First-principles data

Compound & Symmetry & Case & Method & Remark & E$_{f}$ [eV] \\
\hline
cubic TiFe$_{4}$Zn & F$\bar{4}$3m & neutral Fe monovacancy, 24-atom cell, from the pure elements & PBEsol & doubtful & 2.03 \\